First-principles data

1. HfZrV$_{6}$N$_{8}$ (Fmmm, orthorhombic): GGA-PBEsol density of states within about 0.4 eV of the Fermi level 0.756 states/eV per atom